Calculated properties

DFT-r2SCAN gives the Σ19 (331)[1-10] symmetric tilt grain boundary in rock-salt ZrN a shortest nitrogen-nitrogen distance of 3.03 Å, a shortest N–Zr interatomic distance of 2.13 Å and a shortest zirconium-zirconium distance of 2.96 Å.

DFT-r2SCAN predicts that the (41-51) twin boundary in WC-type TaN (remark: a lower structure may exist) has a shortest distance between two nitrogen atoms of 2.70 Å, a minimum N-Ta distance of 1.98 Å and a shortest distance between two tantalum atoms of 2.70 Å.

DFT-r2SCAN predicts that the Σ3 (77-5)/(-1 -1 11)[1-10] asymmetric tilt grain boundary in rock-salt TiN has a shortest nitrogen-nitrogen distance of 2.63 Å, a shortest N–Ti interatomic distance of 1.95 Å and a shortest titanium-titanium distance of 2.80 Å.